{"formula": "a Si dangling bond (backed by two C and one O) near the interface of SiO2 on 3C-SiC(001)", "case": "0.7 Å into the 3C-SiC from interface 1", "xc": "HISS", "remark": "one site in one model; one charge is only metastable; the same calculation in HSE06 failed its lab check", "transition level above valence band of 3C-SiC (0/-1) [eV]": 3.37}